First-principles data

formula & symmetry & system & functional & result \\
\hline
tetragonal ZnCu₂SiO₄ & I-42m & - & DFT (r2SCAN) & volume 11.1 Å³ per atom \\
Cu2AuSn & Pmmn & - & DFT (PBEsol) & bulk modulus 124 GPa \\
TiCu3Si3 & P6/mmm & - & DFT (r2SCAN) & volume 14.8 Å³ per atom \\
bismite (bismuth oxide) & - & - & the RPA on two polymorphs & correction by the RPA to the energy above the start 0.0 meV per atom; energy above the start by the RPA 0.0 meV per atom \\
Nb4W5Bi & P4/m & - & DFT (r2SCAN) & formation energy 0.12 eV per atom \\
triclinic FeMn₄VC₂ & P-1 & - & DFT (r2SCAN) & net magnetic moment 0.19 μB per atom \\
monoclinic AlBe₂Ge₂N₅ & P2₁ & - & DFT (r2SCAN) & calculated band gap 4.04 eV \\
tetragonal ordered Mn₃Ge₀.₅Si₀.₅(112) surface & P4/mmm & - & DFT (r2SCAN) & work function 4.48 eV \\
La2FeGe4 & Amm2 & - & DFT (PBEsol) & formation energy -0.64 eV per atom \\
cubic Zn₃NiMgLi₃P₄ & P-43m & u: 5.0, double counting: fixed, kelvin: 600 & PBEsol+DMFT at 600 K with U = 5 eV and a fixed double counting & magnetic ions' share of the states at the poorer edge of the gap by DMFT, taken as 0 if there is no gap or a wide band sets it 0.00 % \\
hexagonal TcCuN₂ & P-6m2 & - & DFT (r2SCAN) & density 7.48 g/cm³; cohesive energy 5.04 eV/atom \\
Sr4NiO5 & P4/m & - & r²SCAN+U & density 5.32 g/cm³; energy above competing phases 44 meV/atom \\
monoclinic nickel phosphate & P2₁/c & - & DFT (r2SCAN) & largest atomic moment 1.70 μB; magnetisation 0.00 T; lead of parallel spins over the best other order -10 meV per magnetic atom \\
antiperovskite AgMn₃N & Pm-3m & - & DFT (r2SCAN) & magnetisation with spins free to turn 1.26 T; lead of the lowest order, collinear or not, over parallel spins 30 meV per magnetic atom \\
monoclinic BiBaSbSe₂ & Cm & - & DFT (r2SCAN) & density 5.66 g/cm³; energy above competing phases 162 meV/atom; cohesive energy 3.34 eV/atom \\
monoclinic Fe₃CrAs₃ & C2/m & - & r²SCAN+rVV10 & formation energy -0.09 eV per atom \\